First-principles data

[r2SCAN+rVV10 on rescaled rev-vdW-DF2 geometries] migration of the B atom deeper into Ru at its (101̄1) surface, 1.5 × 10¹⁴ B atoms/cm², migration from the most favorable site no deeper than 2.15 Å to the most favorable one 2.15–4.3 Å deep (remark: not checked against measurements; a host atom moved far off its site): overall barrier (without zero-point energy) = 2.38 eV